compound  space group  theory  result
Ni3CuAg6Ru6  Fmm2  r2SCAN  mass density 10.89 g/cm³; average nearest-neighbor distance 2.606 angstrom; unit cell dimension a 8.596 angstrom; unit-cell edge length b 10.58 angstrom; length of lattice vector c 10.02 angstrom; Ag-site bond length averaged over the 12 nearest neighbours 2.741 angstrom
AlCoFe6  P4/mmm  PBEsol  density of states within about 0.2 eV of the Fermi energy 0.754 states/eV per atom; near-EF spin polarization -22.37 %; largest atomic spin magnetic moment 2.292 μB; E_MAE (easy axis > 0) 0.008 meV per atom; MAE density (easy axis if positive) 0.121 MJ/m³; mL (most magnetic element) 0.053 μB
Co4Fe3Ni  P-4m2  SevenNet-l3i5 (machine-learned potential)  frequency of the lowest Γ-point optical mode (negative values denote imaginary frequencies) 101.8 cm^-1
LiRh7  Fm-3m  HSE06  νH 0.257; longitudinal sound speed in the polycrystalline material 6.245 km/s; S-wave velocity of the polycrystalline material 3.570 km/s; Debye temperature from elastic constants 499.4 K